Computed values

P-3m1 Ag2F(01-11) on Im-3m V(110) by r2SCAN+rVV10 → work of separation (WoS) 3.60 J m⁻², shortest interatomic distance across the interface 2.00 angstrom, Φ(Ag2F) − Φ(V) -0.25 eV
Ti–a-Al2O3 interface by r2SCAN with HSE06 band edges (remark: a learned potential made the glass; doubtful) → p-type Schottky barrier height 4.623 eV
KTaO3(110) with a Pt(001) overlayer by r2SCAN+rVV10 → separation between the metal and substrate slabs 1.89 angstrom
Ba0.5Pb0.5Hf0.25Sn0.75O3/BiScxLu1−xO3 (x = 0.75) on BiSc0.75Lu0.25O3(001) by a dielectric-dependent hybrid + SOC (remark: this method failed a lab check: barrier for electrons) → conduction band discontinuity ΔEc (positive if higher in BiSc0.75Lu0.25O3) -0.143 eV
I-42d SiO2(110) on Pnma PbCl2(001) by r2SCAN+rVV10 with HSE06 band edges → valence band discontinuity ΔEv (positive if higher in SiO2) -1.88 eV
fcc Pt(111) deposited on 1:2 ordered perovskite Ba3MgNb2O9(0001) by r2SCAN+rVV10 with HSE06 band edges (remark: this method failed a lab check: a barrier's change between two metals on one substrate) → n-type Schottky barrier height 1.71 eV, p-type Schottky barrier height 2.55 eV
orthorhombic SrCO3(100) with a hexagonal WN(0001) overlayer by r2SCAN+rVV10 (remark: this method failed a lab check: work of separation) → work of separation (WoS) 1.44 J m⁻²
LaAlO3(10−10) with a Co(0001) overlayer by r2SCAN+rVV10 with HSE06 band edges → n-type Schottky barrier height 2.01 eV
orthorhombic MgSiN2(010)/trigonal GaPO4(10-10) heterointerface by r2SCAN+rVV10 with HSE06 band edges → valence band discontinuity ΔEv (positive if higher in MgSiN2) 4.38 eV, conduction band discontinuity ΔEc (positive if higher in MgSiN2) 3.25 eV
orthorhombic Cu2CdGeS4(110) with a rhombohedral Ba2BiSbO6(0001) overlayer by r2SCAN+rVV10 → work of separation (WoS) 0.83 J m⁻², shortest interatomic distance across the interface 2.25 angstrom, interface dipole Δ -2.07 eV
h-YInO3(11-20)/trigonal PtS2(0001) heterointerface by r2SCAN+rVV10 with HSE06 band edges → valence band discontinuity ΔEv (positive if higher in YInO3) -0.60 eV, conduction band discontinuity ΔEc (positive if higher in YInO3) 1.78 eV
Al0.3125Ga0.6875N/Al0.6875Ga0.3125N on AlN(0001) by HSE06 + SOC → conduction band discontinuity ΔEc (positive if higher in Al0.6875Ga0.3125N) 0.496 eV, theoretical band gap of Al0.3125Ga0.6875N 3.965 eV, theoretical band gap of Al0.6875Ga0.3125N 4.797 eV